Computed values

H-decorated O vacancy close to the interface of Si$_4$O$_5$N$_2$ on Si(001), in the amorphous Si$_4$O$_5$N$_2$, 0.3 Å away from interface 1
functional: r2SCAN
remark: one site in one model; not checked against measurements
binding energy (positive if bound) relative to interstitial H 4.3 Å into the amorphous Si4O5N2 (Fermi level at the VBM of Si): 1.04 eV
binding energy (positive if bound) relative to interstitial H 4.3 Å into the amorphous Si4O5N2 (Fermi level at mid-gap of Si): 0.95 eV